At the r2SCAN+rVV10 level, the surface obtained by adsorbing 12.0 HF per nm² on bare a-InGaZnO₄ (simulation cell with a 1.16 nm² cross-section parallel to the surface) (remark: a rebuilt layer, which a real surface needn't reach; from a provisional projection; one patch of a glass that a learned potential made) shows a mean ICOHP of the intact back bonds to Ga, In, Zn before the modification (surface O bonded to 1 H of the added atoms) of -4.61 eV and a mean ICOHP of the intact back bonds to Ga, In, Zn after the modification (surface O bonded to 1 H of the added atoms) of -3.47 eV.